First-principles data

Formula  Symmetry  Case  Functional  Theoretical bandgap [eV]
Sr<sub>2</sub>SbBr  -  (001)-oriented film, approx. thickness: 10 Å, orientation: {100} (parent cubic basis), substitution: Bi for outermost Sb  DFT (PBEsol)  0.9
rhombohedral Ta<sub>3</sub>W intermetallic  R-3m  -  r2SCAN meta-GGA  0.0
V8Cr  I4/mmm  (101) surface, 11.1 Å film  r2SCAN meta-GGA  0.0
AgIBr2  C2/m  (100) surface, 7.4 Å film  LDA (VWN)  0.5